First-principles data

With PBEsol, we obtain for Co3AlRu3 (R3m, no. 160) (remark: not the ground state) an average DOS within approximately ±0.2 eV of the Fermi level of 1.229 states/eV per atom, a spin polarisation of the electronic states near the Fermi level of -16.72 % and a maximum local spin moment of 1.545 μB.
Calculations on AlRuZr4C2 (P-6m2, no. 187) (at 12 GPa) with r2SCAN yield an average DOS within approximately ±0.2 eV of the Fermi level of 0.566 states/eV per atom.
Calculations on AlPt3Mg4 (P4/mmm, no. 123) with PBEsol yield an average DOS within approximately ±0.2 eV of the Fermi level of 0.318 states/eV per atom.
Calculations on In2CuAuO2Se2 (P-4m2, no. 115) (on the lattice of AuCuBi2O2Se2) with PBEsol yield an average DOS within approximately ±0.2 eV of the Fermi level of 0.339 states/eV per atom.